First-principles data

We ran DFT-LDA on rutile-type TiO<sub>2</sub> with 2 substitutional B on the Ti sublattice and 1 vacancy on the O sublattice per 8-formula-unit cell (lowest arrangement found, stress-free, space group P1, the ideal rutile cell's axes a ≤ b) (remark: the same calculation in PBEsol on the r2SCAN+rVV10 structure missed its lab check; the rutile cell is probably only metastable) and found that its a-axis high-frequency permittivity ε<sub>∞</sub> is 5.25, its ion-clamped dielectric constant along b is 5.06 and its optical-frequency dielectric constant for E ∥ c is 6.56.
When Ruddlesden-Popper Ba3Ti2O7 ((001) film at 0% biaxial strain, space group Fmm2, the ideal Ruddlesden-Popper cell's axes a ≤ b) is calculated with DFT-LDA (remark: the same calculation in PBEsol on the r2SCAN+rVV10 structure missed its lab check), the a-axis high-frequency permittivity ε<sub>∞</sub> is 5.75, the ion-clamped dielectric constant along b is 5.75 and the optical-frequency dielectric constant for E ∥ c is 5.50.
We ran PBEsol on r2SCAN+rVV10 geometries on rutile-type TiO<sub>2</sub> ((101) film clamped to the lattice of MoO2, space group P1, the ideal rutile cell's axes) (remark: this method missed its lab check) and found that its a-axis high-frequency permittivity ε<sub>∞</sub> is 6.28, its ion-clamped dielectric constant along b is 6.55 and its optical-frequency dielectric constant for E ∥ c is 8.38.
We ran DFT (PBEsol) on TiO<sub>2</sub> anatase ((112) film at +3% biaxial strain, space group C2/c, the ideal anatase cell's axes a ≤ b) (remark: the same calculation in PBEsol on the r2SCAN+rVV10 structure missed its lab check) and found that its a-axis high-frequency permittivity ε<sub>∞</sub> is 6.87, its ion-clamped dielectric constant along b is 6.87 and its optical-frequency dielectric constant for E ∥ c is 6.39.
We ran DFT-LDA on rutile-type TiO<sub>2</sub> with 2 substitutional Al on the Ti sublattice and 1 vacancy on the O sublattice per 16-formula-unit cell (lowest arrangement found, (100) film at 0% biaxial strain, space group Fmm2, the ideal rutile cell's axes) (remark: the same calculation in PBEsol on the r2SCAN+rVV10 structure missed its lab check; functionals give different space groups) and found that its a-axis high-frequency permittivity ε<sub>∞</sub> is 6.27, its ion-clamped dielectric constant along b is 6.27 and its optical-frequency dielectric constant for E ∥ c is 7.71.
We ran DFT-LDA on rock-salt MgO with 4 Be for Mg in 16 formula units (one quasi-random cell, (111) film clamped to the lattice of NbN, space group P1, pseudocubic axes a ≤ b ≤ c) (remark: the same calculation in PBEsol on the r2SCAN+rVV10 structure missed its lab check; the rock-salt cell is probably only metastable; the rock-salt cell is far from its ideal form; for one orientation of the dopants) and found that its a-axis high-frequency permittivity ε<sub>∞</sub> is 2.98, its ion-clamped dielectric constant along b is 3.00 and its optical-frequency dielectric constant for E ∥ c is 3.08.
When perovskite SrTiO<sub>3</sub> with 1 Ti replaced by Zr in a supercell of 4 formula units ((001) film clamped to the lattice of SrRuO3, space group P4, pseudocubic axes a ≤ b) is calculated with PBEsol on r2SCAN+rVV10 geometries (remark: this method missed its lab check; functionals give different space groups; for one orientation of the dopants), the a-axis high-frequency permittivity ε<sub>∞</sub> is 5.74, the ion-clamped dielectric constant along b is 5.74 and the optical-frequency dielectric constant for E ∥ c is 5.50.
When hafnium-alloyed rutile TiO<sub>2</sub> containing 1 Hf in place of Ti per 8 formula units ((101) film clamped to the lattice of RuO2, space group P-1, the ideal rutile cell's axes) is calculated with DFT (PBEsol) (remark: the same calculation in PBEsol on the r2SCAN+rVV10 structure missed its lab check; for one orientation of the dopants), the a-axis high-frequency permittivity ε<sub>∞</sub> is 7.05, the ion-clamped dielectric constant along b is 6.80 and the optical-frequency dielectric constant for E ∥ c is 8.07.